Simulation summary

Q: What does MACE-MPA-0 (machine-learned potential) give for La₂Cr₄Si₃GeC₂ (I4mm)?
A: The formation energy per atom is -0.44 eV/atom.

Q: What does HSE06 give for the (100) Ta₆Ru₅Rh surface (C2/m) (6.2 Å thick layer) (remark: doubtful: it includes the strain energy of another functional's geometry)?
A: The surface formation energy is 3.15 J m⁻².

Task: estimate the SevenNet-0 (machine-learned potential) result for Hf₂PtGe₂ (C2/m).
Answer: Voigt–Reuss–Hill shear modulus 24.91 GPa, polycrystalline Young's modulus (Hill) 70.60 GPa, Poisson's ratio (Hill) 0.417, isotropic aggregate VP 3.697 km s⁻¹, transverse sound velocity vt of the polycrystalline aggregate 1.394 km s⁻¹ and elastic Debye temperature θD 179.5 K

Task: estimate the MACE-MPA-0 (machine-learned potential) result for Sn₂Ge₃C (P3m1).
Answer: Voigt–Reuss–Hill shear modulus 22.85 GPa, polycrystalline Young's modulus (Hill) 61.04 GPa, elastic constant C11 88.59 GPa, elastic constant C12 47.77 GPa, elastic constant C13 41.31 GPa and elastic constant C33 121.8 GPa